We ran r²SCAN on MnTl₂Br₄Cl₂ (I4/mmm, no. 139) (remark: doubtful: the cell and its end members may not have kept one structure) and found that its energy of mixing from Tl2MnBr6 and Tl2MnCl6 in the Fm-3m structure is 0.037 meV/atom.